Simulation summary

* Pb2HfSnO6 (Pmm2), +3.6% biaxial strain in the (001) plane: PBEsol largest O–ligand distance in the first coordination shell 2.132 Å, strain component in the direction normal to (001) -2.182 %
* SiGeO4 (Cmmm, #65), +1.5% uniaxial strain parallel to [001]: PBE largest O–ligand distance in the first coordination shell 1.943 Å, average transverse strain -0.499 %